Calculated properties

compound  space group  case  theory  remark  result
MgZnSe2  P-4m2  Br on Se's site, an ordered alloy, with the pure elements as reservoirs  r2SCAN+rVV10 with HSE06 band edges  not checked against measurements  formation energy with Fermi level in mid gap 0.04 eV; most stable charge with Fermi level in mid gap 1 e
the reaction Al(C2H5)Cl* → Al(C2H5)* + Cl* on Al-terminated NiAl(100)  -  -  optB88-vdW//rev-vdW-DF2  this method puts whole depositions too far uphill  reaction energy (each species adsorbed separately) -0.54 eV
N2O on an otherwise clean Pd(111) surface  -  0.95 intact molecules per nm²  r2SCAN+rVV10  -  shortest bond from adsorbate N to surface Pd 2.16 Å; largest change in N-N bond length on adsorption 0.007 Å; largest change in N-O bond length on adsorption -0.003 Å
amorphous mixed oxide of indium, gallium and zinc in the atomic proportions 1:2:1  -  O atom (neighbours In at 2.14 Å (which has 5 O), In at 2.17 Å (6 O), Zn at 2.18 Å (5 O), In at 2.19 Å (6 O); 2.9 Å from the defect) at an O vacancy holding one H (charge +1; as H on metal; the missing O was bonded to 1 In and 2 Ga; nearest metals Ga at 1.7 Å, In at 2.7 Å, Ga at 2.9 Å, Ga at 3.0 Å and Zn at 3.1 Å)  r2SCAN  such values missed their lab check; a learned potential made the glass  quadrupole coupling C_Q of ¹⁷O -3.34 MHz; field-gradient asymmetry η 0.86
HCOOH adsorbed on Ru(10-15) precovered with 1.2 dmpd per nm²  -  1.69 nm² cell, dmpd: 2,4-dimethylpentadienyl  RPBE//rev-vdW-DF2  the same calculation in rev-vdW-DF2 missed its lab check on clean surfaces; an adsorbed state may be short-lived; the clean surface's cell may differ in width  change in adsorption energy from the clean surface (positive if weaker) 0.09 eV
TaC (tantalum monocarbide)  #225  Y diffusing by the vacancy mechanism, occupying the Ta lattice site, associated with a missing Ta atom  optB86b-vdW on r2SCAN geometries  not checked against measurements; activation energies built on it missed their lab check  migration barrier (in all three dimensions) 5.45 eV; top of the highest hop in which the guest moves (above the lowest guest-vacancy pair) 4.82 eV
intermediate along the H3O⁺-driven acid-hydrolysis pathway for cleaving the Al-P linkage of AlCl2(H2O)-PH2 (cluster model for AlP) in aqueous medium  -  3 further explicit waters, etchant at 1 mol/L, hydrolysis; at this point: with the bond whole and no new group other than water on the metal  ωB97M-V/SMD//B3LYP-D4  -  Al-P Wiberg bond order (bond to the leaving group) 0.48; intrinsic atomic orbital charge on the central Al 1.10 e; intrinsic atomic orbital charge on the leaving P 0.24 e
Si–N bond cleavage in the silicon nitride cluster model Si(NHSiH3)(OH)2-NHSiH3 by HF with H3PO4 in aqueous solution  -  explicit solvation by 3 extra waters, 1 molar etchant in preassociated form, associative channel  PBE0-D3(BJ)/SMD//B3LYP-D4  this method missed its lab check; the change with temperature is unreliable; ωB97M-V's Si-N barriers are far below those from measured etch rates  log10 of the Eyring rate per bond in s⁻¹ (80 °C, 1 mol/L of preassociated etchant) 5.4; log10 of the Eyring rate per bond in s⁻¹ (160 °C, 1 mol/L of preassociated etchant) 4.7
Si–Br bond rupture by F⁻(aq) in the post-halogen-etch silicon model cluster Si(SiH3)3–Br  -  6 additional explicit H₂O, etchant at 1 mol L⁻¹, associative reaction path  r2SCAN-D4/SMD//B3LYP-D4  this method missed its lab check; no saddle was found, so a constrained structure stands in for it  Gibbs energy of the first transition state relative to the separated reactants (Si-F forms, 25 °C) 26.0 kJ/mol; Gibbs energy of the second transition state relative to the separated reactants (Si-Br breaks, 25 °C) -22.5 kJ/mol
InAlP2  #115  Pt_Al  DD-RSH-CAM  -  emission width at 300 K (electron capture at charge 0) 0.26 eV
reaction Ni(dmap)2* → Ni(CH3N(CH3)CH2C(CH3)O)(dmap)* + H* on Ni/Si-terminated NiSi(111)  -  dmap: 1-dimethylamino-2-propoxide  harmonic transition-state theory on optB88-vdW//rev-vdW-DF2  the same calculation in rev-vdW-DF2 missed its lab check on barriers  log10 of the forward rate constant in s⁻¹ (200 °C) -6.7; log10 of the forward rate constant in s⁻¹ (300 °C) -3.4; log10 of the forward rate constant in s⁻¹ (400 °C) -1.0; log10 of the backward rate constant in s⁻¹ (300 °C, per site at unit coverages) 1.3
m-Hf0.5Zr0.5O2 (-111) slab in vacuum (P21/c, 6 cation layers)  -  Hf and Zr in alternate planes, with 2 H2O taken up on each face, doped with 1 La for Hf and 1 interstitial H per 44 Å² cell, dopants in the middle layers  r2SCAN on r2SCAN+rVV10 geometries  not checked against measurements  solution energy (taking up hexagonal La2O3 and H2O and giving off monoclinic HfO2) 0.895 eV per La
wurtzite AlN  P63mc  Os on Al's site, charge +3, spin 1, about C3v symmetry, nucleus: Os with 4 N at 1.86 to 1.90 Å, part of the defect and with the most spin  HSE06  transition-metal guests' couplings missed their lab check; much of the isotropic part may be the PAW potential's error; the PAW potential made test molecules' isotropic parts too large; the orbital term is left out, and may be large; the isotropic part lacks core polarization; in a test radical the isotropic part was over 25% off the all-electron value  isotropic ¹⁸⁹Os hyperfine coupling a -244 MHz
InP (indium(III) phosphide)  #216  Cd_In at the P core of the 90° Shockley partial dislocation, Burgers vector 1/6⟨112⟩, line along ⟨110⟩, glide plane (111), core structure: glide set, with the double-period reconstruction, one defect per 16.7 Å of line  HSE06 on r2SCAN geometries  not checked against measurements  most stable charge state (at the core, Fermi level at mid-gap) -1 e; most stable charge state (in the bulk, Fermi level at mid-gap) -1 e
a 3-atom Pt cluster on Si(111), with one H on each top Si atom  -  lowest form found, including any reaction with the surface  rev-vdW-DF2  the same calculation in r2SCAN+rVV10 missed its lab check; it reacts with the surface, and a lower structure may well be missing  energy per atom relative to the bulk metal 0.76 eV
α-quartz SiO2(0001) with 9.7 nm⁻² geminal silanols, after Cl substitution of 9.7 nm⁻² OH  -  lateral cell area of 1.44 nm²  r2SCAN+rVV10  a rebuilt layer, which a real surface needn't reach  highest occupied level of the slab's upper half (relative to vacuum) -8.35 eV; lowest unoccupied level of the slab's upper half (relative to vacuum) -1.58 eV
interstitial-type O defect near the boundary of non-crystalline HfO2 on non-crystalline InGaZn4O7  -  d = 4.0 Å from interface 2 into a-InGaZn4O7, bonding: 1 O (q = +2), 4 Zn (q = -2)  r2SCAN  one site in one model; a metastable level in HSE06; the glass itself may hold the carrier; the same calculation in HSE06 missed its lab check  transition level above valence band of amorphous InGaZn4O7 (0/-1) 0.89 eV; transition level above valence band of amorphous InGaZn4O7 (-1/-2) 0.72 eV
B-O bond-breaking reaction of water with the borosilicate glass model B(OH)F-OSi(OH)3 in aqueous solution (aided by NH3)  -  3 additional explicit H₂O, etchant at 1 mol L⁻¹, associative reaction path  r2SCAN-D4/SMD//B3LYP-D4  this method missed its lab check  Gibbs energy barrier at 25 °C (largest rise from the reactants or any minimum reached first) 48.2 kJ/mol; log10 of the Eyring rate per bond in s⁻¹ (25 °C, 1 mol/L of etchant) 4.4
hexagonal lanthanum(III) oxide  -  Hf_La–V_La, charge -1, spin 1/2, about C1 symmetry, nucleus: O with 1 Hf at 2.09 Å, 1 O at 2.20 Å and 2 La at 2.41 to 2.56 Å, part of the defect, 2.2 Å from the atom with the most spin  HSE06  this charge is never the stable one; not fully relaxed  isotropic ¹⁷O hyperfine coupling a -69.4 MHz; axial ¹⁷O hyperfine coupling b (A∥ = a + 2b) -72.9 MHz; quadrupole coupling eQVzz/h of ¹⁷O -7.20 MHz; field-gradient asymmetry η 0.22; net spin on the atom (in its Voronoi cell) 0.462 electrons; net s spin on the atom (in its PAW sphere) 0.012 electrons
amorphous oxide of In and Ga in the atomic ratio 1:2  -  O atom (bonded to 3 Ga; 2.31 Å from the defect) at an O vacancy holding two H (charge 0; as two H on metals; the missing O was bonded to 2 Ga; nearest metals Ga at 1.7 Å, Ga at 1.9 Å, Ga at 2.6 Å, In at 3.4 Å and In at 3.5 Å)  r2SCAN  not checked against measurements; a learned potential made the glass; includes a lasting rearrangement of the glass; with the core hole its sign may differ  initial-state O 1s binding-energy shift (relative to its element's mean in the defect-free film) 0.08 eV; initial-state O 1s binding-energy shift (relative to the same atom without the defect) 0.27 eV
amorphous In-Ga-Zn oxide (In:Ga:Zn = 3:2:1)  -  O atom (bonded to 3 In and 1 Ga; to 2 In and 1 Ga without the defect; 3.97 Å from the defect) at an O vacancy (charge +2; the missing O was bonded to 1 In and 2 Ga; nearest metals In at 1.9 Å, Ga at 2.2 Å, Ga at 2.7 Å, Ga at 3.4 Å and Ga at 3.5 Å)  LAK on r2SCAN geometries  such values missed their lab check; a learned potential made the glass; includes a lasting rearrangement of the glass  quadrupole coupling C_Q of ¹⁷O 1.64 MHz
gaseous Sb(NCO)3  -  name: tris(isocyanato)antimony  ωB97M-V without VV10//ωB97X-D3(BJ)  not checked against measurements  mean static electronic polarizability 14.6 Å³
4H-carborundum  -  Sc_Si–V_C, 4H polytype, charge -2, spin 1/2, on the hexagonal site of C and the quasi-cubic site of Si, about Cs symmetry, nucleus: Si with 4 C at 1.87 to 1.89 Å, 5.83 Å from the atom with the most spin, mean of 2 alike  DD-PBE0 on HSE06 geometries  -  net spin on the atom (in its Voronoi cell) 0.003 electrons
amorphous Ga-Zn oxide (Ga:Zn = 1:2)  -  Ga atom (bonded to 4 O at 1.81 to 1.86 Å), defect-free, quenched sample 3  LAK on r2SCAN geometries  such values missed their lab check; a learned potential made the glass  quadrupole coupling C_Q of ⁷¹Ga -13.4 MHz
O vacancy near the interface of SiO2 on Si3N4 (model 2)  -  z = 2.2 Å into a-SiO2 (z = 0 at interface 1), bonding neighbors: 2 Si  HSE06  one site in one model; this method missed its lab check  isotropic Si-29 hyperfine coupling of the atom with the most spin (charge state +1) -949.3 MHz
interstitial H in non-crystalline Ga-Zn oxide of metal ratio Ga:Zn = 5:1  -  averaged over 3 sites surrounded by 1 Ga  HSE06  a learned potential made the glass; not checked against measurements  lowest single-hop barrier (charge -1, from H on metal to a hydroxyl) 1.44 eV
H interstitial adjacent to the In-terminated InAs(001)/HfO2 interface  -  1.3 Å into the InAs from interface 1, the upper cation-terminated (001) face of InAs against HfO2, bonded to 1 O at charge +1, bonded to 1 O at charge -1, Fermi level at the VBM of InAs, against H2 molecules  r2SCAN  one site in one model; its depth differs with its charge; not checked against measurements  formation energy (charge +1) -0.95 eV
Si-O bond-breaking step in wet etching of Sn silicate by aqueous H3PO4 (cluster model Si(OH)3-OSn(OH)3)  -  3 additional explicit H₂O, etchant at 1 mol L⁻¹, associative reaction path  ωB97M-V/SMD//B3LYP-D4  this method missed its lab check; includes the metal's uptake of water; the metal may hold too few waters; forms with a further bridge, which can be much lower, were left out  electronic energy of the second transition state relative to the separated reactants (H transfer) -102.4 kJ/mol
(0001)-oriented α-Al2O3 with a hydroxylated surface (15.3 bridging OH sites/nm²)  -  band of the O-H stretch of weakly hydrogen-bonded OH bonded to two Al (the lower in wavenumber of 2 such; one mode per cell) at the reacting site before the step O-SiMe3* + TiCl4 → O-TiCl3* + SiMe3Cl (earlier: SiMe3(NMe2) binds at O-H and loses NMe2 as HNMe2), lateral cell size 1.4 nm²  r2SCAN+rVV10  such values missed their lab check in r2SCAN+rVV10; rough for a hydrogen-bonded group  anharmonic wavenumber (Morse estimate) 3662 cm-1
Rh (metallic rhodium)  #225  F adatom on the (111) surface, unreconstructed stepped (332) surface with 12.3 Å wide terraces separated by close-packed, {111}-microfaceted B steps, one F every 8.0 Å along the step direction  r2SCAN+rVV10 on rescaled PBEsol geometries  this method missed its lab check; run without spin, though the metal is nearly magnetic  binding energy to the step (from its best terrace site to its best step site, positive if it gathers at steps) 0.31 eV; change in the step energy per length (on moving the F from the terrace to the step) -39 meV/Å; log10 of the ratio of its best step site's occupancy to its best terrace site's (dilute Boltzmann estimate at 25 °C) 5.3; log10 of the ratio of its best step site's occupancy to its best terrace site's (dilute Boltzmann estimate at 200 °C) 3.3; log10 of the ratio of its best step site's occupancy to its best terrace site's (dilute Boltzmann estimate at 400 °C) 2.3
aqueous [La(H3SiO4)2(H2O)6]⁺  -  square antiprismatic, singlet, ligand bound by 2 O, protonated at O ×6; ligand, in any protonation state: silicate  B3LYP-D4/C-PCM with no outer waters  -  O-H bond length of the most positive H 0.970 Å; zero-point energy 625.7 kJ/mol; coordination number of La 8
splitting of the silicon–bromine bond of Si(SiH3)3–Br (a cluster mimicking silicon etched with a halogen) by OH⁻ in water  -  direct mechanism with no adduct intermediate, 2 additional explicit waters, etchant concentration 1 mol/L  PBE0-D3(BJ)/SMD//B3LYP-D4  this method missed its lab check; no saddle was found, so a constrained structure stands in for it  Gibbs energy of the transition state relative to the separated reactants (Si-O forms and Si-Br breaks, 25 °C) 40.2 kJ/mol